DFT results

HfVCN [No. 160] | LAK | density of states within about 0.2 eV of the Fermi level: 0.406 states/eV per atom | mean Fermi velocity: 4.342 10⁵ m/s